{"compound": "Rb3YU2Se6", "space_group": "C2/m", "method": "r²SCAN+rVV10", "CBM effective mass [m₀]": 0.54}
{"compound": "Hg3In2S6", "space_group": "R3, No. 146", "method": "r2SCAN", "r²SCAN energy gap without spin-orbit interaction [eV]": 0.96}
{"compound": "LaPdAs", "space_group": "P63/mmc, No. 194", "method": "r2SCAN", "La 5d partial density of states at the Fermi level per eV per La atom": 0.23, "La 4f partial density of states at the Fermi level per eV per La atom": 0.017, "Pd 4d partial density of states at the Fermi level per eV per Pd atom": 0.022, "As 4s partial density of states at the Fermi level per eV per As atom": 0.001, "As 4p partial density of states at the Fermi level per eV per As atom": 0.040}
{"compound": "Mg2CrTaO6", "space_group": "P21/m, No. 11", "method": "r²SCAN+U", "stiffness coefficient c46 [GPa]": 2.3}